Calculated properties

According to r²SCAN, a neutral Si-on-C antisite (next to 3 Ta and 3 Ti) in C2 Si1 Ta1 Ti2 (P-3m1, trigonal) (48-atom cell, from the pure elements) has a formation enthalpy of 4.2 eV. At the r²SCAN level, a neutral vacant Hg site in Cd1 Hg1 Se1 Te1 (R3m, rhombohedral) (28-atom cell, from the pure elements) shows a formation enthalpy of 2.1 eV. According to PET-OMat-S (machine-learned potential), a neutral vacant Zr site (site 2 of 3) in Al1 C2 Ta2 Zr3 (P3m1, trigonal) (32-atom cell, from the pure elements) has a formation enthalpy of 4.8 eV. At the r²SCAN+SOC level, a neutral Al vacancy (site 1 of 3) in Ba2Ag3ZnAl4 (P-4m2) (30-atom cell, from the pure elements) (remark: doubtful: it includes the strain energy of another functional's geometry) shows a formation enthalpy of 0.9 eV. According to rev-vdW-DF2, a neutral vacant Se site (site 3 of 4) in Pb7 Se8 Sn1 (P-1, triclinic) (32-atom cell, from the pure elements) (remark: doubtful) has a formation enthalpy of 2.2 eV. At the HSE06 level, a neutral Ti-on-Cu antisite in Al3 Cu1 Ti2 (R-3m, rhombohedral) (48-atom cell, from the pure elements) (remark: doubtful: it includes the strain energy of another functional's geometry) shows a formation enthalpy of 0.9 eV. At the PET-OMat-S (machine-learned potential) level, a neutral Co-on-Fe antisite (next to 8 Co) in Co7 Fe5 Pt2 (C2/m, monoclinic) (28-atom cell, from the pure elements) shows a formation enthalpy of 0.4 eV. At the MACE-MPA-0 (machine-learned potential) level, a neutral Sn-on-Ge antisite in Ge4 N8 Si1 Sn1 (F-43m, cubic) (28-atom cell, from the pure elements) shows a formation enthalpy of 0.6 eV.